Calculated properties

CrCo₂GaC (space group P4/mmm) by PBEsol+DMFT => largest persistent d-electron local moment in the paramagnet 1.034 μB, maximum instantaneous local moment of a d shell 2.149 μB